Simulation summary

Pt₂Co₃NiCu₆ in Cm / r2SCAN meta-GGA / D(E) averaged from about 0.4 eV below to about 0.4 eV above EF 0.650 states/eV per atom / spin polarization near the Fermi level -48.77 % / largest atomic spin magnetic moment 2.007 μ_B / enthalpy of mixing ΔH_mix from the Amm2 end members PtNi₂Cu₃ and PtCo₂Cu₃ 7.190 meV atom⁻¹
2H-BaNiO3 in P63/mmc, Rh substituting for Ni, 1 in 6 / r2SCAN meta-GGA / total spin magnetic moment of the cell 1 μ_B / largest atomic spin magnetic moment 0.609 μ_B